PBE0-D3(BJ) gives the gas-phase reaction Al(iPr-amd)(CH3)2 → Al(CH3CH(CH3)NC(CH2)NCH(CH3)CH3)(CH3) + CH4 (iPr-amd: N,N'-diisopropylacetamidinate) (remark: the same calculation in ωB97M-V missed its lab check on main-group barriers) an activation enthalpy at 298 K (one step) of 241.6 kJ/mol and an activation entropy at 298 K and 1 bar (one step) of -38 J/(mol K).

PBE0-D3(BJ)//ωB97X-D3(BJ) predicts that the silylation channel of the gas-phase SiCl(CH3)3 + SiH4 reaction leading to CH3Si(CH3)2SiH3 + HCl (remark: not checked against measurements) has an activation enthalpy at 298 K (from separated reactants, singlet path) of 226.3 kJ/mol.

CCSD(T)//PBE0-D3(BJ) predicts that the gas-phase reaction Zr(NMe2)4 + NH3 → Zr(NH2)(NMe2)3 + HNMe2 (remark: not checked against measurements; the saddle lies below the separated products; the barrier from the reactants' complex may be much higher) has an activation enthalpy at 298 K (one step, from separated reactants) of 8.0 kJ/mol.

RPBE//PBE0-D3(BJ) predicts that the gas-phase reaction SiI3N(CH3)2 → CH3NCH2 + SiHI3 (remark: the same calculation in ωB97M-V missed its lab check on main-group barriers) has an activation enthalpy at 298 K (one step) of 260.5 kJ/mol.

ωB97M-V//ωB97X-D3(BJ) predicts that the gas-phase oxidative-addition pathway from Pt(CH2CHCH2)2 + Si2H6 to Pt(CH2CHCH2)2(SiH3)2 (remark: this method missed its lab check on activation energies) has an activation enthalpy at 298 K (from separated reactants, singlet path) of 39.8 kJ/mol.

r2SCAN-D4//ωB97X-D3(BJ) predicts that the gas-phase abstraction Ir(MeCp)(chd) + H → Ir(cyclo[C(CH2)CHCHCHCH])(chd) + H2 (chd: 1,3-cyclohexadiene) (remark: the same calculation in ωB97M-V missed its lab check on activation energies) has an activation enthalpy at 298 K (from separated reactants, doublet path) of -2.3 kJ/mol.

PBE0-D3(BJ)//ωB97X-D3(BJ) gives the gas-phase reaction Si(CH3)3(N(CH3)2) + SiF(OSiH3)3 → SiF(CH3)3 + Si(OSiH3)3(N(CH3)2) (second reactant: a molecular model of a fluoride; surface modeled: silica) (remark: not checked against measurements) an activation enthalpy at 298 K (from separated reactants, singlet path) of 75.6 kJ/mol.

ωB97M-V//ωB97X-D3(BJ) gives the gas-phase reaction Hf(CH3O)(MeCp)2(CH3) + Si(OH)(NH2)3 → Hf(OSi(NH2)3)(CH3O)(MeCp)2 + CH4 (second reactant: a molecular model of a silanol on nitride; surface modeled: silicon nitride) (remark: not checked against measurements) an activation enthalpy at 298 K (from separated reactants, singlet path) of 20.3 kJ/mol.

r2SCAN-D4//PBE0-D3(BJ) predicts that the gas-phase reaction TiF4 + H2S → TiF3(SH) + HF (remark: not checked against measurements; the saddle lies below the separated products; the barrier from the reactants' complex may be much higher) has an activation enthalpy at 298 K (one step, from separated reactants) of 64.2 kJ/mol.

r2SCAN-D4//ωB97X-D3(BJ) gives the gas-phase protolysis Ni(CH2CHCH2)Cp + HCOOH → Ni(HCOO)Cp + CH3CHCH2 (remark: the same calculation in ωB97M-V missed its lab check on activation energies) an activation enthalpy at 298 K (from separated reactants, triplet path) of 37.9 kJ/mol.

CCSD(T)//PBE0-D3(BJ) gives the gas-phase reaction Al(OEt)3 + NH3 → Al(NH2)(OEt)2 + EtOH (remark: not checked against measurements; the saddle lies below the separated products; the reactants first form a complex; the barrier from the reactants' complex may be much higher) an activation enthalpy at 298 K (one step, from separated reactants) of -33.4 kJ/mol.

ωB97M(2)//ωB97M-V gives the gas-phase reaction WF5 + NH3 → WF4(NH2) + HF (remark: not checked against measurements; the reactants first form a complex; the barrier from the reactants' complex may be much higher) an activation enthalpy at 298 K (one step, from separated reactants) of -13.4 kJ/mol.

r2SCAN-D4//ωB97X-D3(BJ) gives the gas-phase silylation Pt(MeCp)(CH3)3 + Si2H6 → Pt(MeCp)(SiH3)(CH3)2 + SiH3CH3 (remark: not checked against measurements; part of the path wasn't followed, so the barrier may be higher; a far lower saddle may exist) an activation enthalpy at 298 K (from separated reactants, singlet path) of 138.0 kJ/mol.

CCSD(T)//ωB97X-D3(BJ) gives the ligand-exchange pathway from GeH4 + SiH3N(CH3)2 to GeH3N(CH3)2 + SiH4 in the gas phase (remark: not checked against measurements; its basis overbinds saddles with such heavy atoms, so the barrier is probably too low) an activation enthalpy at 298 K (from separated reactants, singlet path) of 137.8 kJ/mol.

CCSD(T)//ωB97X-D3(BJ) gives the homogeneous gas-phase protolytic reaction between SiF4 and HI producing SiF3I and HF (remark: the same calculation in ωB97M-V missed its lab check on activation energies; its basis overbinds saddles with such heavy atoms, so the barrier is probably too low) an activation enthalpy at 298 K (from separated reactants, singlet path) of 191.3 kJ/mol.

CCSD(T)//PBE0-D3(BJ) gives the gas-phase reaction Te(iPr)2 + HF → Te(iPr)F + C3H8 (remark: not checked against measurements; the barrier from the reactants' complex may be much higher) an activation enthalpy at 298 K (one step, from separated reactants) of 225.4 kJ/mol.

PBE0-D3(BJ) gives the gas-phase reaction Rh(dmap)3 + NH3 → Rh(NH2)(dmap)2 + Hdmap (dmap: 1-dimethylamino-2-propoxo) (remark: not checked against measurements; the saddle lies below the separated products; the reactants first form a complex; the barrier from the reactants' complex may be much higher) an activation enthalpy at 298 K (one step, from separated reactants) of -13.4 kJ/mol and an activation entropy at 298 K and 1 bar (one step, from separated reactants) of -133 J/(mol K).

ωB97M-V//ωB97X-D3(BJ) gives the gas-phase reaction Hf(CH3)2Cp2 + cyclo[NHSiH2NHSiH2] → Hf(NHSiH2NHSiH2CH3)(CH3)Cp2 (second reactant: a molecular model of a silazane ring of two Si; surface modeled: silicon nitride) (remark: not checked against measurements; a structure keeps a stray imaginary mode) an activation enthalpy at 298 K (from separated reactants, singlet path) of 47.2 kJ/mol.

r2SCAN-D4//PBE0-D3(BJ) predicts that the gas-phase reaction Zn(OiPr)2 + H2O → Zn(OH)(OiPr) + iPrOH (remark: not checked against measurements; the saddle lies below the separated products; the reactants first form a complex; the barrier from the reactants' complex may be much higher) has an activation enthalpy at 298 K (one step, from separated reactants) of -29.6 kJ/mol.

CCSD(T)//ωB97X-D3(BJ) predicts that the gas-phase abstraction reaction of GeCl4 with SiCl3 to give GeCl3 and SiCl4 (remark: the same calculation in ωB97M-V missed its lab check on activation energies; its basis overbinds saddles with such heavy atoms, so the barrier is probably too low) has an activation enthalpy at 298 K (from separated reactants, doublet path) of 33.6 kJ/mol.

ωB97M-V//PBE0-D3(BJ) predicts that the gas-phase reaction AlH2(MeCp) → AlH + cyclo[C(CH3)CHCH2CHCH] (remark: this method missed its lab check on main-group barriers; a bond opens before this saddle, over an unknown barrier) has an activation enthalpy at 298 K (one step) of 215.4 kJ/mol.

ωB97M(2)//PBE0-D3(BJ) predicts that the gas-phase reaction Zn(OEt)2 + HF → ZnF(OEt) + EtOH (remark: not checked against measurements; the saddle lies below the separated products; the reactants first form a complex; the barrier from the reactants' complex may be much higher) has an activation enthalpy at 298 K (one step, from separated reactants) of -46.0 kJ/mol.

r2SCAN-D4//ωB97M-V gives the gas-phase reaction cyclo[CH(CH2CH3)CH2CH2CH2CH2CH2] → cyclo[C(CH2CH3)CH2CH2CH2CH2CH] + H2 (remark: the same calculation in ωB97M-V missed its lab check on main-group barriers) an activation enthalpy at 298 K (one step) of 415.4 kJ/mol.

r2SCAN+rVV10//PBE0-D3(BJ) predicts that the gas-phase reaction Ti(CH3CH(CH3)O)4 → TiH(CH3CH(CH3)O)3 + CH3C(CH3)O (remark: the same calculation in ωB97M-V missed its lab check on main-group barriers; the saddle lies below the separated products) has an activation enthalpy at 298 K (one step) of 185.3 kJ/mol.

optB88-vdW//PBE0-D3(BJ) gives the gas-phase reaction SiCl2(CH3)2 → SiCl(CH2)(CH3) + HCl (remark: the same calculation in ωB97M-V missed its lab check on main-group barriers; the saddle lies below the separated products) an activation enthalpy at 298 K (one step) of 292.4 kJ/mol.

ωB97M-V//PBE0-D3(BJ) gives the gas-phase reaction SiI4 + HF → SiFI3 + HI (remark: not checked against measurements; the barrier from the reactants' complex may be much higher) an activation enthalpy at 298 K (one step, from separated reactants) of 120.1 kJ/mol, a Gibbs energy of activation at 298 K and 1 bar (one step, from separated reactants) of 156 kJ/mol, a Gibbs energy of activation at 500 K and 1 bar (one step, from separated reactants) of 181 kJ/mol and a Gibbs energy of activation at 700 K and 1 bar (one step, from separated reactants) of 206 kJ/mol.

r2SCAN-D4//PBE0-D3(BJ) predicts that the gas-phase reaction RuCp(dmpd) + NH3 → RuCp(NH2) + Hdmpd (dmpd: 2,4-dimethylpentadienyl) (remark: not checked against measurements; the saddle lies below the separated products; the barrier from the reactants' complex may be much higher) has an activation enthalpy at 298 K (one step, from separated reactants) of 68.4 kJ/mol.

ωB97M-V//PBE0-D3(BJ) gives the gas-phase reaction MoCl4(PMe3)2 + SiH4 → MoHCl3(PMe3)2 + SiH3Cl (remark: not checked against measurements; oxidative addition wasn't searched) an activation enthalpy at 298 K (one step, from separated reactants) of 137.6 kJ/mol, a Gibbs energy of activation at 298 K and 1 bar (one step, from separated reactants) of 191 kJ/mol, a Gibbs energy of activation at 500 K and 1 bar (one step, from separated reactants) of 227 kJ/mol and a Gibbs energy of activation at 700 K and 1 bar (one step, from separated reactants) of 262 kJ/mol.

PBE0-D3(BJ) gives the gas-phase reaction Ta(OMe)5 + H2S → Ta(OMe)4(SH) + MeOH (remark: not checked against measurements; the saddle lies below the separated products; the barrier from the reactants' complex may be much higher) an activation enthalpy at 298 K (one step, from separated reactants) of -4.2 kJ/mol and an activation entropy at 298 K and 1 bar (one step, from separated reactants) of -162 J/(mol K).

ωB97M(2)//PBE0-D3(BJ) gives the gas-phase reaction Li(OiPr) → Li(OH) + propene (remark: not checked against measurements) an activation enthalpy at 298 K (one step) of 245.1 kJ/mol.

r2SCAN-D4//ωB97X-D3(BJ) predicts that the bimolecular gas-phase addition step N2H4 + WOF4 → W(NH2NH)(OH)F4 (remark: not checked against measurements) has an activation enthalpy at 298 K (from separated reactants, singlet path) of 17.9 kJ/mol.

PBE0-D3(BJ) gives the gas-phase reaction WO2Cl2 + H2O → WO2Cl(OH) + HCl (remark: not checked against measurements; the barrier from the reactants' complex may be much higher) an activation enthalpy at 298 K (one step, from separated reactants) of 37.1 kJ/mol and an activation entropy at 298 K and 1 bar (one step, from separated reactants) of -142 J/(mol K).